Simulation summary

* Cr₃Mo₃Ge₂ (R32), 1 + 1 superlattice: RPA@r2SCAN energy of formation -0.13 eV per atom
* Rh5Sn (Cmmm): r²SCAN energy of formation -0.15 eV per atom
* Y2BiO2 (I4/mmm): r²SCAN energy of formation -2.99 eV per atom
* Ir3PtCo2 (P3m1): PET-OMat-S (machine-learned potential) energy of formation 0.06 eV per atom
* K₂Au₄AsP (Pc), 2 + 2 superlattice: r²SCAN energy of formation -0.39 eV per atom
* Zr₂HfTiSi₄ (P2₁), 2 + 2 superlattice: PET-MAD-S 1.6 (machine-learned potential) energy of formation -0.89 eV per atom
* CdI2-type PtO₂: RPA@r2SCAN energy of formation -0.49 eV per atom [observed: PtO2 (phase not stated): formation enthalpy = -133.98 kJ/mol (298 K)]
* Rh2BiSbS2 (P21), 2 + 2 superlattice: vdW-DF2 (remark: doubtful: it includes the strain energy of another functional's geometry) energy of formation -0.32 eV per atom